{"formula": "Mo4Se3Te5", "sg": "Pm", "case": "Sb substituting for Se (site 3 of 3), 1 in 6", "xc": "rev-vdW-DF2", "calculated widest gap near the Fermi level [eV]": 0.584, "calculated gap between filled and empty levels [eV]": 0.000}
{"formula": "Ca4Te3Se", "sg": "Pm-3m", "case": "neutral Te-on-Se antisite, 32-atom cell", "xc": "HISS", "calculated widest gap near the Fermi level [eV]": 2.729, "calculated gap between filled and empty levels [eV]": 2.729}
{"formula": "Ag2ZnCl4", "sg": "I-4", "case": "neutral Cl vacancy, 35-atom cell", "xc": "HSE06", "calculated widest gap near the Fermi level [eV]": 1.865, "calculated gap between filled and empty levels [eV]": 1.039, "net spin moment of the cell [μB]": 1, "largest spin moment on one atom [μB]": 0.122}
{"formula": "ilmenite CdSnO3", "sg": "R-3", "case": "Si substituting for Sn, 1 in 8", "xc": "HSE06", "calculated widest gap near the Fermi level [eV]": 2.770, "calculated gap between filled and empty levels [eV]": 2.770, "measured": "undoped CdSnO3 (ilmenite, R-3): band gap = 3.07 eV"}
{"formula": "CaC2N2S2", "sg": "C2/c, No. 15", "case": "yttrium-on-calcium substitution, with 12.5% yttrium", "xc": "HSE06", "remark": "doubtful: the cell isn't fully relaxed", "calculated widest gap near the Fermi level [eV]": 3.716, "calculated gap between filled and empty levels [eV]": 0.641, "net spin moment of the cell [μB]": 1, "largest spin moment on one atom [μB]": 0.219}
{"formula": "Mg2Cd5Te7", "sg": "R3m, No. 160", "case": "antimony-on-tellurium substitution (site 6 of 7), substituted fraction x = 1/21", "xc": "DD-r2SCANH", "remark": "doubtful", "calculated widest gap near the Fermi level [eV]": 1.496, "net spin moment of the cell [μB]": 0.000, "largest spin moment on one atom [μB]": 0.000}
{"formula": "Rb2PdCl3I", "sg": "Amm2, No. 38", "case": "neutral rubidium self-interstitial, 28-atom host supercell", "xc": "optB88-vdW", "calculated widest gap near the Fermi level [eV]": 1.605, "calculated gap between filled and empty levels [eV]": 0.000}
{"formula": "1T-TiS2", "sg": "P-3m1, No. 164", "xc": "HSE06", "calculated widest gap near the Fermi level [eV]": 0.613, "calculated gap between filled and empty levels [eV]": 0.613, "measured": "band gap = 0.3 eV (CdI2 type, single crystal)"}
{"formula": "ordered Sc0.375In0.375Al0.25N", "sg": "P3m1, No. 156", "case": "neutral scandium antisite on the aluminum site (site 1 of 2), 32-atom host supercell", "xc": "HSE06", "calculated widest gap near the Fermi level [eV]": 2.964, "calculated gap between filled and empty levels [eV]": 2.964}
{"formula": "ordered Cd0.25Zn0.75Se0.5Te0.5", "sg": "R3m, No. 160", "case": "neutral selenium vacancy (next to 4 Zn), 32-atom host supercell", "xc": "HSE06", "calculated widest gap near the Fermi level [eV]": 1.548, "calculated gap between filled and empty levels [eV]": 1.548}
{"formula": "BaH2O7Br2", "sg": "C2/c, No. 15", "xc": "LDA", "calculated widest gap near the Fermi level [eV]": 4.418, "calculated gap between filled and empty levels [eV]": 4.418}
{"formula": "NaLaCoWO6", "sg": "P2_1/m, No. 11", "xc": "r2SCAN", "calculated widest gap near the Fermi level [eV]": 0.789, "calculated gap between filled and empty levels [eV]": 0.789}